DFT results

| crystal | symmetry | theory | result |
|---|---|---|---|
| Rh2La2Ge | C2/c | r2SCAN | ⟨q_Bader⟩(La) 1.36 e; ⟨q_Bader⟩(Rh) -1.08 e; ⟨q_Bader⟩(Ge) -0.55 e |
| pyrite-type iridium(IV) oxide | - | r2SCAN | ⟨q_Bader⟩(Ir) 1.82 e; ⟨q_Bader⟩(O) -0.91 e |
| C9H12INO3 | P21 | r²SCAN+rVV10 | ⟨q_Bader⟩(C) 0.19 e; ⟨q_Bader⟩(H) 0.27 e; ⟨q_Bader⟩(O) -1.28 e; ⟨q_Bader⟩(N) -1.18 e; ⟨q_Bader⟩(I) 0.10 e |
| C18H12Cl2N2O4 | P-1 | r²SCAN+rVV10 | ⟨q_Bader⟩(C) 0.32 e; ⟨q_Bader⟩(H) 0.20 e; ⟨q_Bader⟩(O) -1.22 e; ⟨q_Bader⟩(N) -1.35 e; ⟨q_Bader⟩(Cl) -0.29 e |
| GaBiGeO5 | C2/c | r2SCAN | ⟨q_Bader⟩(Bi) 2.03 e; ⟨q_Bader⟩(Ga) 2.05 e; ⟨q_Bader⟩(Ge) 2.43 e; ⟨q_Bader⟩(O) -1.30 e |
| Co7CuCa4Sr4O24 | Cm | r²SCAN+U | ⟨q_Bader⟩(Sr) 1.62 e; ⟨q_Bader⟩(Ca) 1.63 e; ⟨q_Bader⟩(Cu) 1.39 e; ⟨q_Bader⟩(Co) 1.76 e; ⟨q_Bader⟩(O) -1.11 e |
| AuYBaTe2S | Cmcm | r²SCAN+rVV10 | ⟨q_Bader⟩(Ba) 1.42 e; ⟨q_Bader⟩(Y) 1.92 e; ⟨q_Bader⟩(Au) -0.25 e; ⟨q_Bader⟩(Te) -1.00 e; ⟨q_Bader⟩(S) -1.08 e |
| Nb3BaO7N | Cm | r2SCAN | ⟨q_Bader⟩(Ba) 1.65 e; ⟨q_Bader⟩(Nb) 2.77 e; ⟨q_Bader⟩(O) -1.21 e; ⟨q_Bader⟩(N) -1.50 e |